Simulation summary

[HSE] PtZnCa₂N in P4/mmm: lowest zone-center optical phonon frequency (negative if imaginary) = 28.50 cm⁻¹
[GGA-PBEsol] Ga₂AgRh₃ in P2/m (remark: doubtful: it relaxed to a cell whose proportions differ from the given one's by over 8%): lowest zone-center optical phonon frequency (negative if imaginary) = 43.24 cm⁻¹
[PET-MAD-S 1.6 (machine-learned potential)] Li₅RbH₄At₂ in C222: lowest zone-center optical phonon frequency (negative if imaginary) = -258.1 cm⁻¹
[PET-OMat-S (machine-learned potential)] AsTe₂ in C2/m: lowest zone-center optical phonon frequency (negative if imaginary) = -36.48 cm⁻¹